First-principles data

crystal; space group; method; B_0 [GPa]; observed
InGa3N4; Cm; PET-OMAD-S (machine-learned potential); 165; -
Nb3TiC2Ge2; P3m1; DFT (PBEsol); 195; -
SrCa2Au3; P4/mmm; PET-OMAD-S (machine-learned potential); 50; -
Ag2CdGeS2TeSe; P1; PET-MAD-S 1.6 (machine-learned potential); 45; -
Na2ScO6Cl; R-3; DFT (PBEsol); 138; -
CsCl-type RhY; -; DFT (PBEsol); 122; -
BGaAl3As5; Imm2; DFT (PBEsol); 79; -
Ce2O2Te; P-3m1; DFT (PBEsol); 93; -
Mn2PtNi9; P-3m1; DFT (PBEsol); 208; -
Hf3ZrC2S2; P3m1; DFT (PBEsol); 188; -
Sc4AuGa3; P4/mmm; DFT (PBEsol); 92; -
Ga4Bi2AsSb; P3m1; MACE-MPA-0 (machine-learned potential); 45; -
CaScSe2; R-3m; SevenNet-l3i5 (machine-learned potential); 65; -
CoAl; R-3m; PET-OMAD-S (machine-learned potential); 180; CoAl (CsCl type, Pm-3m): bulk modulus = 162 GPa
V2Fe; Fddd; DFT (PBEsol); 229; -
CdGa4P4S; R3m; PET-MAD-S 1.6 (machine-learned potential); 74; -
Cd2Hg2SeTe3; P3m1; DFT (PBEsol); 43; -
Ag2SiSe3; Cmc21; DFT (PBEsol); 54; -
Mg3Hf2ZrPd6; Immm; DFT (PBEsol); 140; -
YAu4CuGa2; P4/mmm; PET-OMAD-S (machine-learned potential); 109; -
BeZnTe2; I-42d; PET-MAD-S 1.6 (machine-learned potential); 50; -
MgRuIrGa; F-43m; PET-OMat-S (machine-learned potential); 175; -
MgZn2SeTe2; P3m1; DFT (PBEsol); 48; -
Zr2Hf3Ir; R-3m; DFT (PBEsol); 134; -
AgAlSiS4; I-4; PET-OMAD-S (machine-learned potential); 42; -
YTlSe2; P63/mmc; PET-OMAD-S (machine-learned potential); 42; -
blue gold (AuIn2); -; DFT (PBEsol); 69; -
Ba2CdO3; P-3m1; PET-MAD-S 1.6 (machine-learned potential); 88; -
WTa2Pt; P4/mmm; PET-OMAD-S (machine-learned potential); 249; -
Ca2IrGaN; P4/mmm; hybrid DFT (HSE06); 86; -
MgInGaTe4; I-4; DFT (r2SCAN); 27; -
OsPdAs; F-43m; DFT (PBEsol); 221; -